SevenNet-l3i5 (machine-learned potential) gives Br2P2PtV2 [C2/m, No. 12] (+2% uniaxial strain along [100], other dimensions held) a strain energy Es of 3.798 meV/atom and a uniaxial normal stress (compression negative) of 3.059 GPa.